First-principles data

BiTlLiRb (R3m, No. 160)
functional: r2SCAN+rVV10
closest Li–Bi contact distance: 2.81 Å
closest Li–Tl contact distance: 3.22 Å
closest Rb–Tl contact distance: 3.70 Å